Calculated properties

Formula, System, Functional, Remark, Harmonic normal-mode frequency [cm-1]
α-cristobalite SiO2(101) with 4.9 single silanols per nm², "band of the O-H stretch of hydrogen-bonded OH bonded to Si (the higher in wavenumber of 2 such; one mode per cell) at the reacting site after the step O-MoCl4* + H2O → O-MoCl3(OH)* + HCl (earlier: MoCl5 binds at O-H and loses Cl as HCl), 1.6 nm² cell", PBEsol, such values missed their lab check in r2SCAN+rVV10; the product may have lower forms, 3387